First-principles data

BaSr2GaO4F in I4/mcm, Vac_{F} center | HSE06 hybrid DFT | donor level (+/0) above Ev 3.64 eV | donor level (+/0) below Ec 2.09 eV | acceptor level (0/−) above Ev 5.01 eV | acceptor level (0/−) below Ec 0.73 eV
Cu2ZnSiSe4 in Pmn21, Zn_{Si} center | r²SCAN with HSE06 band edges (remark: further charges may be stable) | acceptor level (0/−) above Ev 0.09 eV | acceptor level (0/−) below Ec 1.58 eV | double acceptor level (−/2−) above Ev 0.41 eV | double acceptor level (−/2−) below Ec 1.26 eV
Mg3Al2Si3O12 in Ia-3d, Mn on Mg's site | r²SCAN with HSE06 band edges (remark: Its formation energy is below zero at every Fermi level, so either the crystal takes up this defect in bulk, or a competing phase that would limit it isn't listed) | double donor level (2+/+) above Ev 0.81 eV | double donor level (2+/+) below Ec 6.25 eV | donor level (+/0) above Ev 2.13 eV | donor level (+/0) below Ec 4.92 eV
NaCl-type BaTe, F_{Te} center | HSE06 hybrid DFT | donor level (+/0) above Ev 2.26 eV | donor level (+/0) below Ec 0.04 eV
GaAl2As3 in Cc, Mg_{Al} center, site 4a at 0.5 0.08 0.5 | HSE06 hybrid DFT | acceptor level (0/−) above Ev 0.05 eV | acceptor level (0/−) below Ec 2.03 eV
wurtzite ZnTe in P63mc, Li on Zn's site | HSE06 hybrid DFT | acceptor level (0/−) above Ev 0.09 eV | acceptor level (0/−) below Ec 2.26 eV; vs experimental value: ZnTe (F-43m): defect level above the valence band 60.5 meV (for Li, acceptor)
Cu2CdGeSe2S2 in Fmm2, F_{Se} center | r²SCAN with HSE06 band edges | transition level (+/−) above Ev 0.80 eV | transition level (+/−) below Ec 0.42 eV
As2Se3 in P-1, Br_{Se} center, site 2i at 0.32 0.78 0.89 | r²SCAN+rVV10 with HSE06 band edges | donor level (+/0) above Ev 0.83 eV | donor level (+/0) below Ec 1.07 eV | acceptor level (0/−) above Ev 1.10 eV | acceptor level (0/−) below Ec 0.80 eV